Calculated properties

| formula | symmetry | theory | result |
|---|---|---|---|
| Co4BaGe6 | I-42m | DFT (r2SCAN) | number of electrons in occupied 5p states per Ba atom 5.9; Ba 5p-band center vs. EF (occupied states) -12.87 eV; number of electrons in occupied 3d states per Co atom 8.0; Co 3d-band center vs. EF (occupied states) -1.95 eV; number of electrons in occupied 4s states per Ge atom 1.5; Ge 4s-band center vs. EF (occupied states) -8.79 eV |
| WNiLi4O6 | C2 | r2SCAN+U | W–O nearest-neighbor distance 1.92 Å; Li–O nearest-neighbor distance 2.06 Å; Ni–O nearest-neighbor distance 2.06 Å |
| Ir3Co5 | C2/c | DFT (r2SCAN) | number of electrons in occupied 3d states per Co atom 7.7; Co 3d-band center vs. EF (occupied states) -2.68 eV; number of electrons in occupied 5d states per Ir atom 8.0; Ir 5d-band center vs. EF (occupied states) -3.69 eV |
| Ga6RuNi5 | Cmmm | DFT (r2SCAN) | reflectance at 450 nm 42 %; reflectance at 550 nm 44 %; reflectance at 633 nm 50 %; reflectance at 650 nm 50 % |
| LaFe2Co2B | Cmm2 | hybrid DFT (HSE06) | calculated bandgap 0.00 eV |
| Rh2RuY4 | I4/mmm | DFT (r2SCAN) | CIELAB lightness L* 73; redness (a*) 3; CIELAB b* -2; chroma C* 3 |
| Ga6Cu5 | Immm | DFT (r2SCAN) | volume-specific absorption cross-section σ_abs/V of a small sphere in H₂O (400–700 nm) 7.6 μm²/μm³; volume-specific absorption cross-section σ_abs/V of a small sphere in H₂O (700–1350 nm) 2.1 μm²/μm³ |
| In2NiZr | Cmcm | DFT (r2SCAN) | rigidity modulus 46.9 GPa; Young's modulus E 124 GPa; transverse contraction ratio 0.32; crystal density 8.40 g/cm³; bulk modulus 117 GPa; universal anisotropy 2.9 |
| UZnF6 | C2/m | r2SCAN+U | site-projected magnetic moment of U 1.67 Bohr magnetons |
| NiGe2 | C2/m | DFT (r2SCAN) | V/N 15.0 Å3/atom |
| HgBaK2As2 | Pmc21 | r2SCAN+rVV10 | Hg–As nearest-neighbor distance 2.74 Å; K–As nearest-neighbor distance 3.22 Å; Ba–As nearest-neighbor distance 3.36 Å |
| Bi2Hf4SbP | P-3m1 | DFT (r2SCAN) | CIELAB lightness L* 74; redness (a*) -1; CIELAB b* -1; chroma C* 1 |